* AlN (P63mc), ordered substitutional alloy with C occupying 1/8 of the Al sites, wurtzite structure, neutral Al7CN8 cell of symmetry P3m1, in shear on (10-10) along [-12-10], other stresses relaxed: r2SCAN meta-GGA (remark: run without spin, though a magnetic state lies lower at the highest stress) strain normal to the shear plane at 1.4% shear strain 0.0 %, strain normal to the shear plane at 3.5% shear strain 0.1 %, strain normal to the shear plane at 7% shear strain 0.3 %, strain normal to the shear plane at 10.5% shear strain 0.8 %, strain normal to the shear plane at 14% shear strain 1.3 %, strain normal to the shear plane at 17.5% shear strain 1.9 %